Compound & Symmetry & Case & lab value & Method & Result \\
\hline
trigonal Co$_{3}$GeSi$_{5}$ & P$\bar{3}$m1 & - & - & r2SCAN & width of the photon-energy interval showing hyperbolic behaviour 0.00 eV; chroma 11; L* value 61; a* (+ red, − green) 5; b* -10; lowest of the three principal plasma energies 5.25 eV \\
monoclinic Se$_{2}$S & C2 & temperature: 300 & - & r2SCAN+rVV10 & lattice thermal conductivity along [001] at room temperature obtained by solving the BTE with r2SCAN force constants 3.81 W/m·K \\
Mg2Ti6Zn & I4/mmm & - & - & r2SCAN+rVV10 & mean atomic volume 17.8 A^3/atom \\
gamma-indium monoselenide & - & - & formation enthalpy -118 kJ/mol (rhombohedral, 298 K) & r2SCAN+rVV10 & formation energy per atom -0.65 eV atom⁻¹ \\
monoclinic Cs$_{2}$BaW$_{2}$O$_{8}$ (100) & C2/c & - & - & r2SCAN & surface energy 0.18 J/m^2 \\
tetragonal Li$_{2}$FeInO$_{4}$ & I$\bar{4}$m2 & - & - & r2SCAN+U & modulus of rigidity 69 GPa; E-modulus 174 GPa \\
uvarovite (Ca$_{3}$Cr$_{2}$Si$_{3}$O$_{12}$) & - & - & - & r2SCAN+U & frequency shift per unit pressure of the highest Gamma-point phonon 4.82 cm⁻¹ per GPa; mode Grüneisen parameter γ$_{i}$ for the highest zone-centre optical mode 0.78; pressure-induced shift rate of the highest-frequency Raman peak 4.82 cm⁻¹ per GPa; lowest Grüneisen coefficient of Brillouin-zone-centre vibrations with frequencies exceeding 50 cm⁻¹ 0.44; bulk modulus K under hydrostatic loading 161 GPa; frequency of the highest optical mode at q = 0 neglecting LO–TO splitting 1002 cm-1 \\
rhombohedral CaGa$_{2}$Si$_{2}$As$_{4}$ & R$\bar{3}$m & - & - & TASK & calculated E$_{g}$,dir^TASK − E$_{g}$,fund^TASK 0.37 eV \\